Simulation summary

| Compound | Case | Theory | Remark | Result |
|---|---|---|---|---|
| clean strained-Si (001) surface (2×1, −3.0% in-plane strain) | neutral Pb atom on Si's site, 2.22 nm² cell | RPBE//r²SCAN+rVV10 | r2SCAN+rVV10 missed its lab check | segregation energy from the ninth to the top atomic layer, negative if favourable -2.12 eV; ΔE(9→2), negative when favorable -0.78 eV; E_seg(9→3), inter-row site, negative = favourable -0.44 eV; E_seg(9→3), site below a dimer row, negative = favourable -0.38 eV; E_seg, 9th → 4th layer, between dimer rows (negative if favorable) -0.33 eV; layer-9-to-layer-4 segregation energy, beneath-dimer-row position, negative values favour segregation -0.02 eV |
| H-covered Si(001)-2×1, strained by +3.0% in its plane | neutral S atom on Si's site, 2.51 nm² cell | rev-vdW-DF2//r²SCAN+rVV10 | r2SCAN+rVV10 missed its lab check; may include the trapping of the dopant's carrier | segregation energy from the ninth to the top atomic layer, negative if favourable 0.38 eV; E_seg(9→3), site below a dimer row, negative = favourable -0.24 eV; layer-9-to-layer-4 segregation energy, beneath-dimer-row position, negative values favour segregation 0.00 eV; 9th-layer-to-top-layer segregation energy with that site's H lost as gas-phase ½ H₂, negative meaning favourable -1.07 eV |